DFT (r2SCAN) gives the (021) face of Cu₂Ca₂Si in C2/c a work function Φ of 3.13 eV.
DFT (r2SCAN) gives the (110) face of Pb₁₃Rh₄Sr₃ in Pm3̄n a surface energy of 0.65 J/m^2.
DFT (r2SCAN) predicts that the (112̄) face of Mo₂Y₅O₁₂ in C2/m has a surface energy of 1.00 J/m^2.
DFT (r2SCAN) gives Ti₆SiN₄ in Cmcm a modulus of rigidity of 133 GPa and a tensile modulus of 332 GPa.
DFT (r2SCAN) predicts that the (101) face of Mo₂V₃B₆ in Cmmm has a surface energy of 2.94 J/m^2.
r²SCAN+rVV10 predicts that Lu₂CuS₂O₁₄Te₂ in P1̄ has a modulus of rigidity of 28 GPa and a tensile modulus of 72 GPa.
DFT (r2SCAN) predicts that Ag₃AsSe₃ in R3c has a mass density of 6.30 g/cm³, an energy above the lowest-energy combination of other phases of 18 meV/atom and a cohesive energy Ec of 2.86 eV/atom.
DFT (r2SCAN) gives Fe5Co4 in I4/mmm a modulus of rigidity of 110 GPa and a tensile modulus of 280 GPa.
DFT (r2SCAN) predicts that ordered Mg₀.₅Hg₀.₅O in R3̄m has a mass density of 8.00 g/cm³, an energy above the lowest-energy combination of other phases of -2 meV/atom and a cohesive energy Ec of 3.65 eV/atom.
PBEsol+DMFT at 600 K with a fixed double counting, paramagnetic gives Ti₆LaO₁₂ in C2/m (double counting: fixed, bands: pbesol, kelvin: 600) an Eg (DMFT, paramagnetic) of 0.0 eV, a DMFT mass renormalization of 1.60, a Sommerfeld coefficient γ per formula unit from DMFT of 46.9 mJ/(mol K²), a maximum single-axis long-lived local moment of the paramagnetic phase from DMFT of 0.45 Bohr magnetons and a largest instantaneous local magnetic moment along one axis from DMFT of 1.30 Bohr magnetons.
r²SCAN+rVV10 gives stannite SnBeCu₂S₄ a net spin moment of 0.00 μB/atom.
DFT (r2SCAN) predicts that In₃PdNa₃O₈ in R3̄m has a net spin moment of 0.00 μB/atom.
derived from DFT (r²SCAN) gives Cu2HgSiS4 in Pmn21 a r²SCAN bandgap before the G₀W₀ correction of 0.76 eV.
r²SCAN+U predicts that Li₂MoP₂O₈ in P3̄ has a theoretical smallest direct band-gap energy Eg,dir of 1.85 eV.
PBEsol+DMFT at 600 K with a fixed double counting predicts that ordered Mn₅Ge₁.₅Si₁.₅ in P6̄2m has a magnetic-ion character at the poorer band edge in DMFT, set to 0 if gapless or if a wide band determines the gap of 0.00 %.
hybrid DFT (HSE06) gives rhombohedral bismuth ferrite in R3c a heat of formation of -1.42 eV/atom.